WN₂ (112̄0) surface in P6₄22, #181, 6.8 Å thick layer by HSE06 hybrid DFT (remark: doubtful: it includes the strain energy of another functional's geometry) -> surface energy σ 2.7 J/m²
ZrCuAl (112̄0) surface in P6̄m2, #187, 4.2 Å thick layer by HSE06 hybrid DFT (remark: doubtful: it includes the strain energy of another functional's geometry) -> surface energy σ 1.8 J/m²
ordered CaAuP₀.₅Sb₀.₅ (112̄0) surface in P3m1, #156, 4.4 Å thick layer by r2SCAN meta-GGA (remark: doubtful: it includes the strain energy of another functional's geometry) -> surface energy σ 0.7 J/m²
Ga₆PAs₅ (1 0 0) surface in C2, #5, 17.9 Å thick layer by HSE12 (remark: doubtful: it includes the strain energy of another functional's geometry) -> surface energy σ 0.7 J/m²
Fe₂CoPtNi₂ (1 1 0) surface in P4mm, #99, 3.6 Å thick layer by r2SCAN meta-GGA (remark: doubtful: it includes the strain energy of another functional's geometry) -> surface energy σ 2.2 J/m²
CaNbO₃ (112̄0) surface in R3c, #161, 8.3 Å thick layer by HSE06 hybrid DFT (remark: doubtful: it includes the strain energy of another functional's geometry) -> surface energy σ 1.2 J/m²
IrRhZnSn (1 1 0) surface in F4̄3m, #216, 8.8 Å thick layer by r2SCAN meta-GGA -> surface energy σ 1.3 J/m²
AlZrTaO₆ (1 0 0) surface in P4₂nm, #102, 7.0 Å thick layer by r2SCAN+D3(BJ)-ATM -> surface energy σ 1.5 J/m²
Ba₂Cu₃BiO₆ (1 0 1) surface in P4/mmm, #123, 7.3 Å thick layer by HSE06 hybrid DFT (remark: doubtful: it includes the strain energy of another functional's geometry) -> surface energy σ 0.6 J/m²
Pd₄AuIn (0 1 0) surface in C2/m, #12, 7.8 Å thick layer by SevenNet-l3i5 (machine-learned potential) -> surface energy σ 1.3 J/m²
LaPt (1 1 0) surface in Fm3̄m, #225, 12.6 Å thick layer by CHGNet 0.3.0 (machine-learned potential) -> surface energy σ 0.7 J/m²
RaCd₂Sb₂ (101̄1) surface in P3̄m1, #164, 11.1 Å thick layer by r2SCAN+SOC (remark: doubtful: it includes the strain energy of another functional's geometry) -> surface energy σ 0.3 J/m²